First-principles data

[ωB97X-D3(BJ)] gaseous InEt2Cl⁺, doublet, cation of: chlorodiethylindium: highest Hirshfeld spin population on one ethyl ligand = 0.73, Hirshfeld spin population on the Cl atom = 0.03